* a Si dangling bond (backed by two Si and one O) near the interface of HfSiO4 on Si(001), 0.6 Å into the Si from interface 2, the lower (001) face of Si against HfSiO4, total charge 0, reaction: Si• + H2 → Si-H + H: LC-ωPBE (remark: one path at one site in one model; the same calculation in HSE06 missed its lab check) reaction energy from separated reactants to separated products 0.92 eV